Computed values

HSE06 predicts that an O vacancy decorated with two H atoms in amorphous InGaZnO4 quenched at 3 K/ps (mean over sites) (remark: a learned potential made the glass; not checked against measurements; the RPA puts such levels lower in energy) has a (+2/0) defect level below the bottom of the conduction band of -0.52 eV and a depth of the ε(+2/0) transition level below the CBM, after any downhill hop at each charge of -0.46 eV.